Simulation summary

Task: estimate the DFT (r2SCAN) result for a Ga atom (bonded to 4 O; 3.41 Å from the defect) at an O vacancy holding two H (charge +2; as one H on metal and a hydroxyl; the missing O was bonded to 2 Ga and 2 Zn; nearest metals Ga at 1.9 Å, Zn at 1.9 Å, Ga at 2.4 Å, Zn at 2.5 Å and Zn at 3.3 Å) in amorphous Ga-Zn oxide (Ga:Zn = 2:1) (remark: not checked against measurements; a learned potential made the glass; without the cell's charged background, about 0.2 eV higher per unit of positive charge; with the core hole its sign may differ).
Answer: initial-state contribution to the Ga 1s binding energy shift from the average over Ga atoms in the defect-free film -0.12 eV and initial-state Ga 1s core-level binding energy shift relative to the same atom in the defect-free structure 0.11 eV

Q: What does DFT (r2SCAN) give for a Ga atom (bonded to 4 O; 2.62 Å from the defect) at an O vacancy holding two H (charge 0; as two H on metals; the missing O was bonded to 3 Ga; nearest metals Ga at 1.9 Å, Ga at 2.0 Å, Ga at 2.1 Å, Ga at 3.7 Å and Ga at 3.9 Å) in In-Ga-O in the amorphous phase (In:Ga at. ratio 1:5) (remark: not checked against measurements; a learned potential made the glass; with the core hole its sign may differ)?
A: The initial-state contribution to the Ga 1s binding energy shift from the average over Ga atoms in the defect-free film is 0.67 eV and the initial-state Ga 1s core-level binding energy shift relative to the same atom in the defect-free structure is 0.00 eV.

Q: What does DFT (r2SCAN) give for a Ga atom (bonded to 5 O; 3.85 Å from the defect) at an O vacancy holding two H (charge 0; as two H on metals; the missing O was bonded to 3 Ga and 1 Zn; nearest metals Ga at 1.7 Å, Ga at 2.0 Å, Ga at 2.4 Å, Zn at 2.7 Å and Ga at 3.5 Å) in amorphous In-Ga-Zn oxide (In:Ga:Zn = 1:4:1) (remark: not checked against measurements; a learned potential made the glass; with the core hole its sign may differ)?
A: The initial-state contribution to the Ga 1s binding energy shift from the average over Ga atoms in the defect-free film is -0.09 eV and the initial-state Ga 1s core-level binding energy shift relative to the same atom in the defect-free structure is -0.11 eV.

Task: estimate the DFT (r2SCAN) result for a Ga atom (bonded to 4 O; 3.66 Å from the defect) (the lower in shift of 2 such) at interstitial H (charge -1; as H on metal; nearest metals Ga at 1.6 Å, Ga at 2.4 Å, Zn at 3.0 Å, Zn at 3.2 Å and Zn at 3.3 Å) in amorphous Ga-Zn oxide (Ga:Zn = 1:2) (remark: not checked against measurements; a learned potential made the glass; usually not the lowest form at this charge; includes a lasting rearrangement of the glass; without the cell's charged background, about 0.2 eV higher per unit of positive charge; with the core hole its sign may differ).
Answer: initial-state contribution to the Ga 1s binding energy shift from the average over Ga atoms in the defect-free film 0.22 eV and initial-state Ga 1s core-level binding energy shift relative to the same atom in the defect-free structure 0.05 eV

Q: What does DFT (r2SCAN) give for a Ga atom (bonded to 4 O; 3.46 Å from the defect) at interstitial H (charge -1; as H on metal; nearest metals In at 1.9 Å, In at 2.0 Å, Ga at 3.0 Å, Ga at 3.2 Å and In at 3.4 Å) in amorphous indium gallium zinc oxide with an atomic ratio of In:Ga:Zn = 2:3:1 (remark: not checked against measurements; a learned potential made the glass; the structure isn't a minimum in HSE06; usually not the lowest form at this charge; without the cell's charged background, about 0.2 eV higher per unit of positive charge; with the core hole its sign may differ)?
A: The initial-state contribution to the Ga 1s binding energy shift from the average over Ga atoms in the defect-free film is 0.14 eV and the initial-state Ga 1s core-level binding energy shift relative to the same atom in the defect-free structure is 0.10 eV.

Q: What does DFT (r2SCAN) give for a Ga atom (bonded to 4 O; to 5 O without the defect; 3.28 Å from the defect) at interstitial H (charge -1; as a hydroxyl; nearest metals Zn at 2.2 Å, Zn at 2.4 Å, Zn at 2.5 Å, In at 3.0 Å and In at 3.1 Å) in amorphous indium gallium zinc oxide with an atomic ratio of In:Ga:Zn = 3:2:1 (remark: not checked against measurements; a learned potential made the glass; the structure isn't a minimum in HSE06; it may ionize in a larger cell; metals trap two of the electrons, and in HSE06 such forms are almost never as stable as charge +1; without the cell's charged background, about 0.2 eV higher per unit of positive charge; with the core hole its sign may differ)?
A: The initial-state contribution to the Ga 1s binding energy shift from the average over Ga atoms in the defect-free film is 0.01 eV and the initial-state Ga 1s core-level binding energy shift relative to the same atom in the defect-free structure is -0.03 eV.

Q: What does DFT (r2SCAN) give for a Ga atom (bonded to 4 O; 3.83 Å from the defect) at an O vacancy (charge +2; the missing O was bonded to 1 Ga and 3 Zn; nearest metals Zn at 2.2 Å, Zn at 2.3 Å, Zn at 2.3 Å, Ga at 2.7 Å and Zn at 3.2 Å) in amorphous In-Ga-Zn oxide (In:Ga:Zn = 1:1:2) (remark: not checked against measurements; a learned potential made the glass; without the cell's charged background, about 0.2 eV higher per unit of positive charge; with the core hole its sign may differ)?
A: The initial-state contribution to the Ga 1s binding energy shift from the average over Ga atoms in the defect-free film is 0.16 eV and the initial-state Ga 1s core-level binding energy shift relative to the same atom in the defect-free structure is 0.18 eV.

Q: What does DFT (r2SCAN) give for a Ga atom (bonded to 5 O; to 4 O without the defect; 2.13 Å from the defect) at an O vacancy holding one H (charge -1; as H on metal; the missing O was bonded to 3 Ga; nearest metals Ga at 1.9 Å, Ga at 2.1 Å, Ga at 2.4 Å, Ga at 2.7 Å and Ga at 3.4 Å) in In-Ga-O in the amorphous phase (In:Ga at. ratio 1:2) (remark: not checked against measurements; a learned potential made the glass; it may ionize in a larger cell; metals trap two of the electrons, and in HSE06 such forms are almost never as stable as charge +1; without the cell's charged background, about 0.2 eV higher per unit of positive charge; with the core hole its sign may differ)?
A: The initial-state contribution to the Ga 1s binding energy shift from the average over Ga atoms in the defect-free film is 0.27 eV and the initial-state Ga 1s core-level binding energy shift relative to the same atom in the defect-free structure is 0.07 eV.